Simulation summary

HSE06-D3(BJ)//r2SCAN+rVV10 run on m-ZrO2(001) surface hydroxylated with 7.5 bridge-bonded OH per nm², reaction O-H* + MoO2Cl2 → O-MoO2Cl* + HCl (first ligand exchange), slab model with a 1.07 nm² lateral cell (remark: not checked against measurements) finished: pre-reaction adsorption energy, negative when bound = -2.23 eV, E(separated products) − E(separated reactants) = -1.43 eV, E_rxn with the gaseous product still adsorbed, relative to the separated reactants = -1.71 eV, desorption energy of the gaseous product = 0.28 eV
HSE06-D3(BJ)//r2SCAN+rVV10 run on NH2/NH-terminated β-Si3N4(0001) (6.0 and 6.0 nm⁻², respectively), reaction N-H* + SiH2(NEt2)2 → N-SiH(NEt2)2* + H2 (first ligand exchange), simulation box cross-sectional area: 1.50 nm2 (remark: not checked against measurements) finished: reactant Ead (negative for exothermic adsorption) = -0.77 eV, net energy change from isolated reactants to isolated products = -0.99 eV, E_rxn at the preferred site among those considered (non-interacting reactants to non-interacting products) = -1.20 eV, net energy change for adsorption plus surface reaction, starting from separated reactants and excluding product desorption = -1.06 eV, desorption energy of the gas-phase product = 0.08 eV
RPBE//r2SCAN+rVV10 run on Si(110) with H termination away from the reaction site, reaction B2H6(g) → BH3* + BH3(g) (dissociative adsorption) at two bonded surface atoms (bare Si and bare Si), slab model with a 1.25 nm² lateral cell (remark: not checked against measurements) finished: pre-reaction adsorption energy, negative when bound = 0.17 eV, E(separated products) − E(separated reactants) = 0.56 eV
HSE06-D3(BJ)//r2SCAN+rVV10 run on Si0.5Ge0.5(100) 2×1 with a single Cl bonded to each dimer atom, etch step Cl2(g) → Cl (held as an anion, near the surface but with no covalent bond to it) + Cl (on the site's own Ge and its neighbour Si), with the surface's Ge-Si (the named bond) parted (the first reaction of Cl2 near the Ge-Si dimer bond of (*Si)2(*SiCl)GeCl), Si site with initial d(Si–Cl) = 2.04 Å and d(Si–Ge) = 2.38, 2.39, 2.46 Å, 1.22 nm² supercell (remark: not checked against measurements; one random arrangement of the alloy) finished: binding energy of the reactant on the surface before reaction (negative if bound) = -0.21 eV, reaction energy referenced to the separated reactants = -0.03 eV
RPBE//r2SCAN+rVV10 run on low-cristobalite SiO2(101) with 4.9 single silanol groups per square nanometre, reaction O-AlMe2* + O3 → O-AlMe(CH2-OOOH)* (oxidant's insertion; following O-H* + AlMe3 → O-AlMe2* + CH4; the grafted Al is bonded to one O and one OH of the surface), slab model with a 1.63 nm² lateral cell (remark: not checked against measurements) finished: pre-reaction adsorption energy, negative when bound = -0.03 eV, energy of reaction, from isolated reactants to product = -0.94 eV
ωB97M-V//r2SCAN+rVV10 run on hydroxylated anatase TiO2(001), with 4.7 terminal OH per nm², reaction O-TiCl3* + H2O → O-TiCl2(OH)* + HCl (co-reactant's ligand exchange; following O-H* + TiCl4 → O-TiCl3* + HCl; the grafted Ti is bonded to one O and one OH of the surface), 1.28 nm² cell (remark: not checked against measurements) finished: pre-reaction adsorption energy, negative when bound = -0.99 eV
r2SCAN+rVV10 run on otherwise H-covered 4H-SiC(0001) with bilayer steps, reaction SiHCl3(g) → SiCl3* + H* (dissociative adsorption; SiCl3 goes to the C atom and H to the Si atom) at an atom of a step's edge and the lower terrace's nearest (bare C and bare Si), 2.62 nm² cell (remark: not checked against measurements) finished: pre-reaction adsorption energy, negative when bound = -0.38 eV, energy of reaction, from isolated reactants to product = -2.55 eV
rev-vdW-DF2//r2SCAN+rVV10 run on pristine Cu(110) surface, etch step HCl(g) → Cl (on 2 Cu) + H (on 3 Cu) (HCl breaking its H-Cl bond), periodic surface cell, 1.08 nm² in area (remark: not checked against measurements) finished: binding energy of the reactant on the surface before reaction (negative if bound) = -0.29 eV, reaction energy referenced to the separated reactants = -1.48 eV
HSE06-D3(BJ)//r2SCAN+rVV10 run on hydroxylated α-Al2O3(0001), with 15.3 bridging OH per nm², reaction O-H* + GaEt3 → O-GaEt2* + C2H6 (first ligand exchange), 1.37 nm² cell (remark: not checked against measurements) finished: pre-reaction adsorption energy, negative when bound = -1.35 eV, E(separated products) − E(separated reactants) = -1.67 eV, energy change from the separated reactants to the separated products, at the energetically preferred site found = -1.75 eV, E_rxn with the gaseous product still adsorbed, relative to the separated reactants = -2.02 eV, desorption energy of the gaseous product = 0.35 eV
RPBE//r2SCAN+rVV10 run on (111) surface of germanium with one Cl atop every top-layer Ge atom, etch step H(g) → H (on its neighbour Ge), with none of the surface's bonds parted (the first reaction of H• near the Ge-Ge back bond of (*Ge)3GeCl), periodic surface cell, 1.25 nm² in area (remark: not checked against measurements) finished: binding energy of the reactant on the surface before reaction (negative if bound) = 0.07 eV, reaction energy referenced to the separated reactants = -0.16 eV
rev-vdW-DF2//r2SCAN+rVV10 run on pristine W(110) surface, reaction H2 → H* + H* (dissociative adsorption), slab model with a 1.13 nm² lateral cell (remark: not checked against measurements) finished: pre-reaction adsorption energy, negative when bound = -0.42 eV, energy of reaction, from isolated reactants to product = -1.44 eV